Simulation summary

NbIrSn in F-43m by r²SCAN → highest thickness-shear piezoelectric coupling K² 4.4 %, largest effective e_31 of a substrate-clamped film 1.16 C m⁻², max. energy harvesting FoM 5.0 GPa
cubic ordered Mg₀.₇₅Hg₀.₂₅Se in P-43m by r2SCAN+rVV10 and r2SCAN → highest thickness-shear piezoelectric coupling K² 3.7 %, largest effective e_31 of a substrate-clamped film 0.29 C m⁻², max. energy harvesting FoM 1.0 GPa
Ag2BeSiTe4 in I-4 by r2SCAN+rVV10 and r2SCAN → highest thickness-shear piezoelectric coupling K² 0.9 %, largest effective e_31 of a substrate-clamped film 0.16 C m⁻², max. energy harvesting FoM 0.3 GPa
tetragonal Ba₂WMoO₈ in I-4 by r²SCAN → highest thickness-shear piezoelectric coupling K² 0.0 %, largest effective e_31 of a substrate-clamped film 0.02 C m⁻², max. energy harvesting FoM 0 GPa